Calculated properties

gas-phase reaction Zr(N(CH3)2)4 + Si(NH2)4 → Zr(NHSi(NH2)3)(N(CH3)2)3 + HN(CH3)2, second reactant: a molecular model of an amino group; surface modeled: silicon nitride by r2SCAN-D4//ωB97X-D3(BJ) (remark: not checked against measurements; another of the model's groups binds in the highest saddle, which may lie too low) -> 298 K activation enthalpy for the singlet channel measured from the separated-reactant asymptote -22.9 kJ/mol
zinc blende GeSi, germanium-site magnesium, μ_i = μ_i(pure element) for every species by r2SCAN with HSE06 band edges (remark: not checked against measurements) -> midgap formation energy 2.42 eV, stable charge state q at midgap E_F -1 e
amorphous InGaZnO4, In atom (bonded to 6 O; 3.65 Å from the defect) at an O vacancy (charge 0; the missing O was bonded to 1 In, 2 Ga and 1 Zn; nearest metals Ga at 1.5 Å, Ga at 1.7 Å, Zn at 2.2 Å, In at 2.4 Å and Ga at 3.5 Å) by LAK on r2SCAN geometries (remark: such values missed their lab check, which had only other elements; a learned potential made the glass) -> QCC C_Q for In-115 164 MHz
tetragonal P42/nmc ZrO2 with Be substituting 9.38% of the cation sites and charge-compensating vacancies on 4.69% of the O sites, fully relaxed, single Zr29Be3O61 SQS by DFT (LDA) (remark: not checked against measurements; the tetragonal cell is distorted, and is tetragonal only on average) -> min(a_pc, b_pc, c_pc) 5.032 Å, intermediate pseudo-cubic cell parameter 5.058 Å, long-axis lattice parameter of the pseudocubic cell 5.076 Å
aqueous reaction with reactants HF and SiF(GeH3)3 and products SiF2(GeH3)2 and GeH4, solutes in molecular (undissociated) form, 1 M in pure water, implicit solvation only by LC-ωPBE-D3(BJ)/SMD//B3LYP-D4 (remark: checked against only a few measurements; the continuum hydrates HF too weakly) -> reaction free energy at 25 °C -105.8 kJ/mol
reaction W(CO)(PH3)(g) + e⁻ → W(PH3)⁺(g) + CO(g) + 2e⁻ by ωB97M-V//ωB97X-D3(BJ) (remark: not checked against measurements) -> minimum energy thermochemically required for the reaction at 0 K 7.58 eV
an isolated pair of neutral Mg and Nb atoms, lowest electronic state found, relative to the separate atoms by scalar-relativistic ωB97M-V (remark: not checked against measurements) -> pair potential V(r) at r = 1.8 Å 4.841 eV, pair potential V(r) at r = 2 Å 2.153 eV, pair potential V(r) at r = 2.2 Å 0.787 eV, pair potential V(r) at r = 2.4 Å 0.145 eV, pair potential V(r) at r = 2.6 Å -0.213 eV
the gas-phase reaction WO(OiPr)4 → W(O)H(OiPr)3 + Me2CO by transition-state theory on ωB97M-V//PBE0-D3(BJ) (remark: not checked against measurements) -> base-10 logarithm of the high-pressure limiting rate constant (in s⁻¹) at 200 °C -6.4, base-10 logarithm of the high-pressure limiting rate constant (in s⁻¹) at 300 °C -2.9, base-10 logarithm of the high-pressure limiting rate constant (in s⁻¹) at 400 °C -0.5
sinoite (Si2ON2), silicon-site cobalt by DFT-HSE06 (remark: this method missed its lab check on levels) -> zero-phonon energy for hole capture at a centre of charge -2 3.53 eV, Franck–Condon shift for hole capture at charge -2 0.79 eV, mean energy of the phonons coupled to hole capture by a centre of charge -2 107 meV, lower limit on the Huang–Rhys factor for hole capture by a center of charge -2 7.3, classical nonradiative hole-trapping barrier (defect charge -2 before capture) 2.40 eV, photoluminescence peak energy for radiative recombination of a valence-band hole with the defect in charge state -2 2.75 eV
•O=Al2 center near the interface of a-Al2O3 with single-layer MoS2, 1.8 Å into the a-Al2O3 from interface 1 by HISS (remark: one site in one model; shallow levels aren't counted) -> most stable charge state for E_F at the valence band maximum of monolayer MoS2 0.00 e, thermodynamically stable charge state q at E_F = E_c of monolayer MoS2 -1 e
gas-phase reaction BMe2(iPr) → BHMe2 + propene by transition-state theory on ωB97M-V//PBE0-D3(BJ) (remark: not checked against measurements) -> base-10 logarithm of the high-pressure limiting rate constant (in s⁻¹) at 200 °C -3.2, base-10 logarithm of the high-pressure limiting rate constant (in s⁻¹) at 300 °C -0.5, base-10 logarithm of the high-pressure limiting rate constant (in s⁻¹) at 400 °C 1.4
aqueous [Ni(CH4N2S)(H2O)5]²⁺, octahedral, triplet, ligand bound by 1 S; ligand, in any protonation state: thiourea by ωB97M-V/SMD//B3LYP-D4 with no outer waters -> WBI(Ni–S_ligand) 0.31, lowest Ni–O(H2O) WBI 0.14, maximum Ni–OH₂ Wiberg bond index 0.16
substitutional Cl on Al sites at the NiAl(110)/O-terminated α-quartz SiO2(0001) coincidence interface, interfacial solute density of one atom per 1.74 nm², 15:8 surface cells in coincidence at 30°, SiO2 side strained by 2.9% and 0.8% by DFT-PBEsol (remark: not checked against measurements; an idealized interface, with no sites tried inside the SiO2; the partner has distorted; a lower, rearranged form isn't counted; the solute relaxes over 1 Å off that site) -> segregation energy at the most stable site, relative to a substitutional site in bulk NiAl (negative = favorable segregation) -3.44 eV
the gas-phase dissociative electron attachment e⁻ + SeH(NMe2) → SeH + NMe2⁻ by ωB97M-V//ωB97X-D3(BJ) (remark: not checked against measurements) -> minimum energy thermochemically required for the reaction at 0 K 1.51 eV
alpha-quartz SiO2 [P3221], Al on Si's site, charge 0, spin 1/2, about C1 symmetry, nucleus: Al with 4 O at 1.69 to 1.83 Å, part of the defect, 1.83 Å from the atom with the most spin by DD-PBE0 on HSE06 geometries (remark: HSE06, which gave the structure, may spread the hole too far; the isotropic part lacks core polarization) -> ²⁷Al Fermi contact coupling A_iso -21.4 MHz, ²⁷Al anisotropic hyperfine constant b (A∥ = a + 2b) 1.14 MHz
bare Cu(111), reaction Ru(EtCp)2 → C14H17Ru* + H* (by C-H scission; Ru(EtCp)2 = bis(ethylcyclopentadienyl)ruthenium) at a full inhibitor layer of aniline (bound by aniline → C6H6N* + ½ H2; 5.4 per nm²), less one molecule per cell,, 1.48 nm² cell by r2SCAN+rVV10 -> C–H distance between the reacting atoms in the transition state 1.86 Å, H–Cu distance between the reacting atoms in the transition state 1.93 Å, C–Cu distance between the reacting atoms in the transition state 2.21 Å
gas-phase reaction AlCl3 + H2S → AlCl2(SH) + HCl by ωB97M-V (remark: not checked against measurements; the saddle lies below the separated products; the barrier from the reactants' complex may be much higher) -> one-step barrier height in enthalpy at 298 K with respect to the free reactants 14.4 kJ/mol, Δ‡G (one step, 298 K, 1 bar, from separated reactants) 56 kJ/mol, Δ‡G (one step, 500 K, 1 bar, from separated reactants) 85 kJ/mol, Δ‡G (one step, 700 K, 1 bar, from separated reactants) 114 kJ/mol, single-step activation entropy from isolated reactants at T = 298 K, p = 1 bar -140 J/(mol K)
polar orthorhombic (Pca21) Hf0.5Zr0.5O2 with Ce on 6.25% of the cation sites, (111) film at -1% biaxial strain, one quasi-random Hf15Zr15Ce2O64 cell by r2SCAN+rVV10 -> Ce effective coordination number 6.7, average bond length of Ce 2.258 Å, Hf effective coordination number 6.8, average bond length of Hf 2.129 Å, Zr effective coordination number 6.8, average bond length of Zr 2.141 Å
gas-phase ion-pair formation e⁻ + InMe(OSiH3) → In(OSiH3)⁺ + CH3⁻ + e⁻ by B2GP-PLYP-D3(BJ)//ωB97X-D3(BJ) (remark: not checked against measurements) -> minimum energy thermochemically required for the reaction at 0 K 9.81 eV
Mg–Si pair (neutral atoms, isolated), state: lowest found, energy reference: free atoms by scalar-relativistic r2SCAN (remark: not checked against measurements) -> pair potential V(r) at r = 0.8 Å 103.6 eV, pair potential V(r) at r = 0.9 Å 66.97 eV, pair potential V(r) at r = 1 Å 45.43 eV, pair potential V(r) at r = 1.1 Å 32.05 eV, pair potential V(r) at r = 1.2 Å 23.23 eV, pair potential V(r) at r = 1.3 Å 17.06 eV
O vacancy near the interface of SiO2 on the polar faces of GaN, depth 0.7 Å in a-SiO2 from interface 1 with the Ga face (0001) of GaN, site with 2 Ga and 1 Si neighbours by DFT-HSE06 (remark: one site in one model; shallow levels aren't counted) -> equilibrium charge state with E_F = E_VBM of GaN 2 e, q (E_F at GaN CBM) 0.00 e
hydrogenated a-SiCN containing 39 atom % H (Si36N22C28H54 supercell), reaction Si-C + HBr → Si-Br + H-C of one molecule with one Si-C bond, at one 1.89 Å bond picked for a low transition state, with the attacked Si bonded to 1 H, 2 N and 1 C, and the leaving C to 1 H and 3 Si at angles of 99°, 112° and 124° to the bond, before the molecule comes by r2SCAN+rVV10 (remark: the glass is a bond-switching model) -> partial charge of the attacked silicon from Bader analysis 2.89 e, atoms-in-molecules (AIM) net charge of the leaving carbon -2.05 e
β-Ga2O3:Br (C2/m) with [Br] = 3.2×10²¹ cm⁻³ (5.56% of the O sites), periodic array of neutral dopants, site beside 3 Ga (1 of them tetrahedral), at the undoped r2SCAN lattice, no spin-orbit coupling by DFT-r2SCAN (remark: not checked against measurements; forms that distort the whole host were lower) -> Fermi level relative to the conduction band minimum 1.757 eV
amorphous oxide of In and Ga in the atomic ratio 1:1, O atom (bonded to 1 In and 2 Ga; 3.32 Å from the defect) at an O vacancy (charge 0; the missing O was bonded to 3 In and 1 Ga; nearest metals Ga at 1.8 Å, In at 1.8 Å, In at 2.2 Å, In at 2.5 Å and Ga at 3.3 Å) by LAK on r2SCAN geometries (remark: such values missed their lab check; a learned potential made the glass) -> nuclear quadrupole coupling constant C_Q of ¹⁷O 4.82 MHz
aqueous cleavage of the B-N bond of B(OH)2-NHB(NH2)2 (a cluster model of boron nitride) by HF with H3O⁺, microsolvated by 3 additional H2O, c(preassociated etchant) = 1 mol/L, competing associative path, not the lowest path found by r2SCAN-D4/SMD//B3LYP-D4 (remark: this method missed its lab check) -> Gibbs energy of activation at 25 °C taken as the largest increase from the reactants or any preceding minimum 50.8 kJ/mol
OH-terminated amorphous Al2O3 (7.2 OH nm⁻²), Br atom (in Br3Si; bonded to Si; one of 3 alike) of reacted SiBr4 (split into Br3HOSi (with OH from the slab, with no bond to the surface) and Br (on Al)), adsorbate coverage of 0.90 per nm² by r2SCAN on r2SCAN+rVV10 geometries (remark: one small patch, and a learned potential made the glass; the surface is metastable, as it has a lower form; other products may be lower) -> net Bader charge of the bromine atom in the ground state -0.67 e, Br Bader charge (core-hole state, incl. hole charge) 0.06 e, gain in QTAIM electron population of the adsorbate due to the core hole (exaggerates the charge transfer) 0.11, range (max − min) of Br 3d5/2 shifts over like atoms in the initial-state approximation 0.27 eV
one Na atom on free-standing pristine monolayer h-BN, at 6% biaxial tension, where it lands by r2SCAN+rVV10 (remark: this method missed its lab check) -> perpendicular distance from the mid-plane of the sheet 3.52 Å
electron-attachment-induced fragmentation of vapor-phase YCl2 into YCl⁻ and neutral Cl by CCSD(T)//ωB97X-D3(BJ) (remark: not checked against measurements) -> minimum energy thermochemically required for the reaction at 0 K 4.23 eV
LuRh3B2 [P6/mmm], (0001) top surface, current along [11-20], single crystal with fully diffuse surfaces by r2SCAN + a Boltzmann size-effect model (remark: not checked against measurements; its bulk resistivity comes from a calculation that missed its lab check) -> thin-film resistivity at 295 K and 5 nm thickness 144 μΩ cm, thin-film resistivity at 295 K and 10 nm thickness 116 μΩ cm, thin-film resistivity at 295 K and 20 nm thickness 102 μΩ cm
bare Rh(111) surface, reaction NMe2* + H* → HNMe2 (ligand's removal by adsorbed hydrogen; following HNMe2 → NMe2* + H*), 0.99 nm² slab cell by RPBE//r2SCAN+rVV10 (remark: not checked against measurements; its electronic state is in doubt; r2SCAN+rVV10's magnetism here may be an artefact) -> ΔE to the non-interacting products (reaction energy) 0.01 eV, energy of reaction to the adsorbed products (desorption not included) -0.37 eV, desorption energy of the gaseous product 0.38 eV
gaseous RhCl(PF3), name: chloro(trifluorophosphine)rhodium by ωB97M-V//ωB97X-D3(BJ) (remark: a ground state's spin is unsure) -> singlet–triplet electronic energy gap (E_S − E_T) 0.14 eV
acid hydrolysis of the Si–N bond in the silicon nitride cluster model Si(NH2)2(OH)-NHSiH3 by H3O⁺ in aqueous solution, explicit solvation by 3 further H2O, 1 mol dm⁻³ etchant, by an associative mechanism by r2SCAN-D4/SMD//B3LYP-D4 (remark: this method missed its lab check) -> Gibbs free energy of the third intermediate (adduct) relative to the separated reactants at 25 °C -30.0 kJ/mol, Gibbs free energy of the fourth transition state (2 H transfers) relative to the separated reactants at 25 °C -25.6 kJ/mol, relative Gibbs energy of intermediate 4 (adduct, 25 °C, separated reactants taken as zero) -75.2 kJ/mol, free energy of TS5 (Si-N bond breaking) at 25 °C with respect to the separated reactants -54.0 kJ/mol, relative Gibbs energy of the post-reaction complex (25 °C, separated reactants as zero) -110.1 kJ/mol